Li3PO2S2 [P21/c]
functional: r²SCAN
r2SCAN high-frequency relative permittivity: 3.48

calcium tin telluride CaSnTe$_{2}$ [Pm, no. 6]
functional: r²SCAN+rVV10
calculated bandgap energy: 0.44 eV

lead sulfide [Pnma, no. 62]
functional: r²SCAN+rVV10
ρ: 7.61 g/cc
atomization energy per atom: 3.75 eV/atom
observed: PbS (Fm-3m): cohesive energy 574.2 kJ/mol (298.15 K, atomisation enthalpy at 298 K); PbS (phase not stated): density 7500 kg/m³ (cubic)

barium thiocyanate [Pnnm, no. 58]
functional: GGA-PBEsol
high-frequency dielectric constant ε$_{∞}$: 3.31
lowest optical phonon frequency at Γ: -7 cm^-1
top of the phonon spectrum at Γ with the LO–TO correction applied: 2101 cm^-1

rubidium aluminum titanium oxide RbAlTiO$_{4}$ [C2, no. 5]
functional: r²SCAN
E$_{f}$: -3.05 eV/atom

lutetium silver oxide LuAgO$_{2}$ [P6$_{3}$/mmc, no. 194], temperature: 300
functional: Boltzmann equation in PET-MAD (on a structure that the potential relaxed and DFT didn't)
MLIP-BTE ⟨κ$_{lat}$⟩ at 300 K: 16.20 W/(m K)
κ$_{L}$ along the highest-κ$_{L}$ direction (BTE, MLIP, 300 K): 16.60 W/(m K)
MLIP-BTE phonon thermal conductivity at 300 K, minimised over all directions: 15.4 W/(m K)
MLIP-based Boltzmann-transport lattice thermal conductivity anisotropy (highest/lowest direction) at 300 K: 1.07
isotopically pure mean κ$_{L}$ at 300 K (MLIP, BTE): 16.30 W/(m K)
mode-averaged relative phonon linewidth ⟨Γ/ω⟩ (MLFF + BTE, 300 K): 1.6 %

potassium triselenide [Cmc2$_{1}$, no. 36]
functional: r²SCAN+rVV10
ε$_{s}$: 8.6

CuAuCl4 [C2/c]
functional: optB86b-vdW
magnetic moment per atom: 0.00 μB per atom

K$_{2}$AgAs$_{3}$Se$_{6}$ [P2$_{1}$/c, no. 14]
functional: HSE
calculated smallest direct band-gap energy E$_{g}$,dir: 2.20 eV

K$_{2}$TlSbO$_{3}$ [R3, no. 146]
functional: HSE
calculated bandgap energy: 2.49 eV

cesium barium iodide Cs$_{4}$BaI$_{6}$ [I4/mmm, no. 139]
functional: HSE
calculated bandgap energy: 4.03 eV

barium hexafluorogermanate [R-3m, no. 166]
functional: r²SCAN
ρ: 4.85 g/cc
decomposition energy (negative if stable): -127 meV per atom
atomization energy per atom: 4.74 eV/atom
observed: density 4.56 g/cm³

potassium scandium bismuth telluride KSc$_{3}$Bi$_{2}$Te$_{2}$ [R-3m, no. 166]
functional: GGA-PBEsol
room-temperature resistivity: 53.7 μΩ cm

mercury cadmium sulfide HgCdS$_{2}$ [C2/c, no. 15]
functional: r²SCAN+rVV10
ε$_{s}$: 14.5

lutetium silver cadmium selenide LuAgCd$_{3}$Se$_{5}$ [P3m1, no. 156], temperature: 300, bands: hse06, carriers: electrons, doping: 19
functional: AMSET (r²SCAN's bands fitted to HSE06's, with spin-orbit coupling)
second-best-axis μ$_{n}$ at 300 K computed with AMSET: 222 cm2/V·s
POP share of the total electron scattering rate at 300 K (pure crystal): 96 %
electron POP scattering rate at 300 K (undoped crystal): 50.9 per ps
electrical conductivity σ calculated with AMSET for 10¹⁹ cm⁻³ electron doping at 300 K: 549 S/cm
AMSET thermopower at n = 10¹⁹ cm⁻³ and T = 300 K: -98 μV/K

barium lutetium protactinium oxide Ba$_{2}$LuPaO$_{6}$ [Fm-3m, no. 225]
functional: r²SCAN
E$_{f}$: -3.63 eV/atom

yttrium dititanate [P2$_{1}$, no. 4]
functional: at 0 K, r²SCAN
largest clamped electro-optic coefficient: 12.11 pm/V
clamped n³r along the optimal direction: 137.2 pm/V
maximum clamped EO figure of merit n³r/ε$_{r}$ (ε$_{r}$ in the field direction): 4.64 pm/V

Be$_{2}$GeO$_{4}$ [I-42d, no. 122], temperature: 300, bands: hse06, carriers: electrons, doping: 19
functional: perturbation theory (r²SCAN)
electronic contribution to the dielectric constant as entered in AMSET: 3.2

Sr2Ge2TeO9 [I222]
functional: r²SCAN
atomic volume: 13.4 Å3/atom

germanium dichloride [P-3, no. 147]
functional: r²SCAN, of the electrons alone, at long wavelengths
birefringence: 0.377
index of refraction (n): 2.040

thallium zinc iodide Tl$_{2}$ZnI$_{4}$ [P2$_{1}$, no. 4]
functional: HSE
calculated bandgap energy: 3.55 eV

CaZnBeN2 [Fmmm]
functional: r²SCAN
E$_{f}$: -0.73 eV/atom

Li3H2F [Cmcm]
functional: DD-r²SCANH
DD-r2SCANH minimum direct gap minus fundamental gap: 0.51 eV

Sn$_{3}$SeS$_{2}$ [P2$_{1}$, no. 4]
functional: HSE
atomic volume: 26.9 Å3/atom

TiCuSi [Pnma]
functional: r²SCAN+rVV10, for the best-conducting or the mean polarisation
energy of the first plasmon for the polarisation of highest conductivity or averaged over polarisations: 18.87 eV

lithium cadmium phosphide Li$_{4}$CdP$_{2}$ [Pmm2, no. 25]
functional: G0W0 with spin-orbit coupling
calculated bandgap energy: 2.21 eV

Ge$_{2}$Te$_{3}$I$_{4}$ [P-3m1, no. 164]
functional: r²SCAN+D4
effective mass of electrons: 0.19 m_e

La$_{4}$Ac$_{2}$TlIn intermetallic [P4/mmm, no. 123]
functional: r²SCAN+rVV10
ρ: 8.15 g/cc
decomposition energy (negative if stable): 43 meV per atom
atomization energy per atom: 4.01 eV/atom
Fermi-level density of states: 1.17 per eV per atom

CsTaSeF$_{4}$ [P4, no. 75]
functional: r²SCAN+rVV10
ρ: 5.09 g/cc
atomization energy per atom: 5.12 eV/atom

HfTaTc intermetallic [Cmcm, no. 63]
functional: r²SCAN
magnetic moment per atom: 0.00 μB per atom

ThB$_{2}$C [Pmma, no. 51]
functional: GGA-PBE
E$_{f}$: -0.51 eV/atom

sodium mercury titanium oxide Na$_{2}$HgTiO$_{4}$ [Amm2, no. 38]
functional: r²SCAN+rVV10
atomic volume: 14.5 Å3/atom